* monoclinic Ti2Mo3Si4 in P2_1/c, monoclinic: PET-OMAD-S (machine-learned potential) G_VRH 83.41 GPa, Young's modulus (Voigt–Reuss–Hill average) 217.4 GPa, Poisson's ratio (Hill) 0.303, longitudinal sound velocity vl (polycrystalline) 6.836 km/s, aggregate shear-wave velocity VS 3.634 km/s, Debye temperature from elastic constants 495.9 K
* tetragonal TaWNi12Ga2 in I4/mmm, tetragonal: SevenNet-0 (machine-learned potential) G_VRH 62.72 GPa, Young's modulus (Voigt–Reuss–Hill average) 170.9 GPa, frequency of the highest optical mode at Γ in the computed cell 264.8 cm^-1, mixing enthalpy with respect to P4/mmm WNi6Ga and P4/mmm TaNi6Ga 7.358 meV per atom, Poisson's ratio (Hill) 0.362, longitudinal sound velocity vl (polycrystalline) 5.217 km/s
* orthorhombic Sn2Cd2PbSeTe4 in Cmmm, orthorhombic: PET-OMAD-S (machine-learned potential) G_VRH 21.25 GPa, Young's modulus (Voigt–Reuss–Hill average) 55.14 GPa, frequency of the highest optical mode at Γ in the computed cell 153.7 cm^-1, Poisson's ratio (Hill) 0.298, longitudinal sound velocity vl (polycrystalline) 3.200 km/s, aggregate shear-wave velocity VS 1.718 km/s
* trigonal Ba2SH2 in P-3m1, trigonal: r2SCAN G_VRH 20.64 GPa, Young's modulus (Voigt–Reuss–Hill average) 51.92 GPa, elastic stiffness constant C11 61.46 GPa, elastic stiffness constant C12 20.46 GPa, elastic stiffness constant C13 24.03 GPa, elastic stiffness constant C33 61.87 GPa
* monoclinic IrPS3Se in C2/m, monoclinic: MACE-MPA-0+D3(BJ) (machine-learned potential) G_VRH 13.96 GPa, Young's modulus (Voigt–Reuss–Hill average) 37.57 GPa, Poisson's ratio (Hill) 0.346
* spinel magnesium gallate in Fd-3m, cubic: r2SCAN G_VRH 86.70 GPa, Young's modulus (Voigt–Reuss–Hill average) 225.2 GPa, elastic stiffness constant C11 258.1 GPa, elastic stiffness constant C12 150.9 GPa, elastic stiffness constant C44 119.7 GPa, Poisson's ratio (Hill) 0.299 [experiment: C11 280.2 GPa (spinel, single crystal, 295 K, resonant ultrasound spectroscopy), C12 148 GPa (spinel, single crystal, 295 K, resonant ultrasound spectroscopy), C44 129.87 GPa (spinel, single crystal, 295 K, resonant ultrasound spectroscopy)]
* tetragonal Li2CdSiSe4 in I-42m, tetragonal: HSE06 G_VRH 17.14 GPa, Young's modulus (Voigt–Reuss–Hill average) 44.69 GPa, elastic stiffness constant C11 58.84 GPa, elastic stiffness constant C12 37.01 GPa, elastic stiffness constant C13 27.68 GPa, elastic stiffness constant C33 45.68 GPa
* Ni8CuAu2 in C2/m: EAM (force field) G_VRH 53.47 GPa, Young's modulus (Voigt–Reuss–Hill average) 142.9 GPa, frequency of the highest optical mode at Γ in the computed cell 272.8 cm^-1, mixing enthalpy with respect to C2/m Ni8Cu3 and C2/m Ni8Au3 -17.52 meV per atom, Poisson's ratio (Hill) 0.337, longitudinal sound velocity vl (polycrystalline) 4.318 km/s